First-principles data

| formula | symmetry | case | method | remark | result |
|---|---|---|---|---|---|
| TaRuCoAl | F4̄3m, No. 216 | - | LDA | - | electronic density of states near the Fermi level (within about 0.4 eV) 0.785 states/eV per atom; spin polarisation near the Fermi level 8.24 %; highest spin magnetic moment among all atomic sites 0.279 μB |
| Cu2Ni2InSb | Imm2 | 1 + 1 superlattice | WC | - | electronic density of states near the Fermi level (within about 0.4 eV) 0.651 states/eV per atom |
| Zr3Cd | Pm-3n | - | PBEsol | - | electronic density of states near the Fermi level (within about 0.4 eV) 0.954 states/eV per atom |
| Nb₂V₂CrMoAl₂ | Pmn2₁, No. 31 | superlattice with a 2 + 2 repeat | PBEsol | doubtful: the average over energy may be far from the value at the Fermi level itself, and can even change the other way | electronic density of states near the Fermi level (within about 0.4 eV) 1.131 states/eV per atom |